DFT results

With DFT-r2SCAN, we obtain for Zn<sub>5</sub>TeSe<sub>4</sub> [#82] a hydrogenic donor ionization energy E<sub>D</sub> of 18.0 meV, a donor Bohr radius of 40.7 Å and a static permittivity ε<sub>s</sub> in the screened Coulomb potential of a point charge of 9.8. With DFT-r2SCAN, we obtain for HgZn<sub>3</sub>Se<sub>4</sub> [#215] a hydrogenic donor ionization energy E<sub>D</sub> of 8.8 meV, a donor Bohr radius of 67.3 Å and a static permittivity ε<sub>s</sub> in the screened Coulomb potential of a point charge of 12.2. With DFT-r2SCAN, we obtain for In2Ge2O7 [Fd-3m] a hydrogenic donor ionization energy E<sub>D</sub> of 9.6 meV, a donor Bohr radius of 37.7 Å and a static permittivity ε<sub>s</sub> in the screened Coulomb potential of a point charge of 19.8. With r²SCAN+rVV10, we obtain for Mg<sub>4</sub>ZnSe<sub>5</sub> [#160] a hydrogenic donor ionization energy E<sub>D</sub> of 59.4 meV, a donor Bohr radius of 16.8 Å and a static permittivity ε<sub>s</sub> in the screened Coulomb potential of a point charge of 7.2. With r²SCAN+rVV10, we obtain for Cd3BeSe4 [P-43m] a hydrogenic donor ionization energy E<sub>D</sub> of 21.7 meV, a donor Bohr radius of 34.4 Å and a static permittivity ε<sub>s</sub> in the screened Coulomb potential of a point charge of 9.6. With DFT-r2SCAN, we obtain for YAsTe [#62] a hydrogenic donor ionization energy E<sub>D</sub> of 4.5 meV, a donor Bohr radius of 64.4 Å and a static permittivity ε<sub>s</sub> in the screened Coulomb potential of a point charge of 24.5. With DFT-r2SCAN, we obtain for CdSO4 [Cmcm] a hydrogenic donor ionization energy E<sub>D</sub> of 130.4 meV, a donor Bohr radius of 7.0 Å and a static permittivity ε<sub>s</sub> in the screened Coulomb potential of a point charge of 8.9. With DFT-r2SCAN, we obtain for GaAlN2 [P3m1] a hydrogenic donor ionization energy E<sub>D</sub> of 46.6 meV, a donor Bohr radius of 17.2 Å and a static permittivity ε<sub>s</sub> in the screened Coulomb potential of a point charge of 8.9. Calculations on CdSiAsP [#24] with DFT-r2SCAN yield a hydrogenic donor ionization energy E<sub>D</sub> of 26.5 meV, a donor Bohr radius of 21.0 Å and a static permittivity ε<sub>s</sub> in the screened Coulomb potential of a point charge of 12.9. Calculations on Zn3BeS4 [R3m] with DFT-r2SCAN yield a hydrogenic donor ionization energy E<sub>D</sub> of 49.1 meV, a donor Bohr radius of 17.5 Å and a static permittivity ε<sub>s</sub> in the screened Coulomb potential of a point charge of 8.4. Calculations on RbCdGeAs<sub>2</sub> [#2] with DFT-r2SCAN yield a hydrogenic donor ionization energy E<sub>D</sub> of 49.5 meV, a donor Bohr radius of 11.3 Å and a static permittivity ε<sub>s</sub> in the screened Coulomb potential of a point charge of 12.8. Calculations on Cu<sub>3</sub>Ga<sub>3</sub>Te<sub>4</sub>Se<sub>2</sub> [#5] with r²SCAN+rVV10 yield a hydrogenic donor ionization energy E<sub>D</sub> of 6.3 meV, a donor Bohr radius of 87.0 Å and a static permittivity ε<sub>s</sub> in the screened Coulomb potential of a point charge of 13.1. Calculations on CaPbTe<sub>2</sub> [#166] with r²SCAN+rVV10 yield a hydrogenic donor ionization energy E<sub>D</sub> of 6.1 meV, a donor Bohr radius of 42.0 Å and a static permittivity ε<sub>s</sub> in the screened Coulomb potential of a point charge of 27.5. With DFT-r2SCAN, we obtain for Ra<sub>3</sub>Tm<sub>2</sub>O<sub>6</sub> [#139] a hydrogenic donor ionization energy E<sub>D</sub> of 134.0 meV, a donor Bohr radius of 3.1 Å and a static permittivity ε<sub>s</sub> in the screened Coulomb potential of a point charge of 20.4. With DFT-r2SCAN, we obtain for MgP2 [P21/c] a hydrogenic donor ionization energy E<sub>D</sub> of 87.6 meV, a donor Bohr radius of 9.8 Å and a static permittivity ε<sub>s</sub> in the screened Coulomb potential of a point charge of 8.4. With DFT-r2SCAN, we obtain for Ag<sub>4</sub>CdGe<sub>2</sub>S<sub>7</sub> [#9] a hydrogenic donor ionization energy E<sub>D</sub> of 25.6 meV, a donor Bohr radius of 28.1 Å and a static permittivity ε<sub>s</sub> in the screened Coulomb potential of a point charge of 10.0. Calculations on scheelite thorium germanate with DFT-r2SCAN yield a hydrogenic donor ionization energy E<sub>D</sub> of 39.6 meV, a donor Bohr radius of 9.7 Å and a static permittivity ε<sub>s</sub> in the screened Coulomb potential of a point charge of 18.7. Calculations on RbLi₃Se₂ [C2/m] with r²SCAN+rVV10 yield a hydrogenic donor ionization energy E<sub>D</sub> of 74.5 meV, a donor Bohr radius of 11.6 Å and a static permittivity ε<sub>s</sub> in the screened Coulomb potential of a point charge of 8.8. With DFT-r2SCAN, we obtain for aluminum monosulfide [#160] a hydrogenic donor ionization energy E<sub>D</sub> of 243.5 meV, a donor Bohr radius of 4.5 Å and a static permittivity ε<sub>s</sub> in the screened Coulomb potential of a point charge of 6.6. Calculations on InSiS3 [P-31m] with r²SCAN+rVV10 yield a hydrogenic donor ionization energy E<sub>D</sub> of 31.1 meV, a donor Bohr radius of 22.2 Å and a static permittivity ε<sub>s</sub> in the screened Coulomb potential of a point charge of 10.5. With r²SCAN+rVV10, we obtain for Zn2SiTe4 [I-4] a hydrogenic donor ionization energy E<sub>D</sub> of 51.3 meV, a donor Bohr radius of 12.5 Å and a static permittivity ε<sub>s</sub> in the screened Coulomb potential of a point charge of 11.3. Calculations on InAl<sub>2</sub>N<sub>3</sub> [#186] with DFT-r2SCAN yield a hydrogenic donor ionization energy E<sub>D</sub> of 40.9 meV, a donor Bohr radius of 18.5 Å and a static permittivity ε<sub>s</sub> in the screened Coulomb potential of a point charge of 9.5. Calculations on Y<sub>4</sub>Ga<sub>2</sub>O<sub>9</sub> [#14] with DFT-r2SCAN yield a hydrogenic donor ionization energy E<sub>D</sub> of 45.6 meV, a donor Bohr radius of 10.7 Å and a static permittivity ε<sub>s</sub> in the screened Coulomb potential of a point charge of 14.7. With r²SCAN+rVV10, we obtain for Mg<sub>2</sub>HgZnSe<sub>4</sub> [#121] a hydrogenic donor ionization energy E<sub>D</sub> of 22.7 meV, a donor Bohr radius of 31.7 Å and a static permittivity ε<sub>s</sub> in the screened Coulomb potential of a point charge of 10.0.